Computed values

[r²SCAN+rVV10] (101)-oriented alpha-cristobalite SiO2 with 4.9 Q3 Si-OH surface sites per nm², band of the Hf-O stretch of O bonded to Hf and Si (mixed with the Hf-O stretch of OH bonded to Hf; one mode per cell) at the reacting site after the step Hf-O-H* + SiH(NMe2)3 → Hf-O-SiH(NMe2)2* + HNMe2 (earlier: HfCl4 binds at O-H and loses Cl as HCl, then H2O replaces the grafted group's Cl with OH, releasing HCl (three times)), 1.6 nm² cell (remark: not checked against measurements; the product may have lower forms; less sure, as it couples to atoms that were held): absolute IR intensity A per cell (E-field perpendicular to the surface) = 1.6 km/mol